DFT results

Crystal & Symmetry & Functional & Result \\
\hline
F6K2NpRb & P21/c & r²SCAN & energy above the hull (EAH) 66 meV atom⁻¹; cohesive energy E$_c$ 4.60 eV/atom; calculated density 4.12 g cm⁻³; SOC-corrected formation energy -3.364 eV/atom \\
KTlHgSnTe4 & I222 & r2SCAN+rVV10 & conduction-band effective mass along a 0.16 m_e; conduction-band effective mass along b 0.30 m_e; m$_e$*[001] 0.51 m_e \\
AgCuZrS$_3$ & Pnma & r²SCAN & occupied S 3p band centre relative to the VBM -3.45 eV \\
Ba$_2$AlIr$_3$O$_{12}$ & R$\bar{3}$m & r²SCAN & unsigned on-site spin magnetic moment (Ir, w/ SOC) 0.78 μ_B \\
KSn2VCl8 & P-1 & HSE & calculated bandgap energy 2.42 eV \\
V$_4$W$_5$Cr & P4/mmm & r²SCAN & DOS at E$_F$ with SOC 0.57 per eV per atom; cohesive energy including spin-orbit coupling 6.04 eV/atom \\
ZrBi$_3$ & Cmcm & r2SCAN+rVV10 & avg. Bader vol. (Zr) 17.0 Å³; avg. Bader vol. (Bi) 31.4 Å³ \\
C10H12CoNO7P & P-1 & r2SCAN+rVV10 & elastic constant C$_{44}$ 20.3 GPa; elastic constant C$_{55}$ 12.0 GPa; elastic constant C$_{66}$ 17.1 GPa; elastic constant C$_{14}$ -3.9 GPa; elastic constant C$_{15}$ 4.1 GPa; elastic constant C$_{16}$ 0.1 GPa \\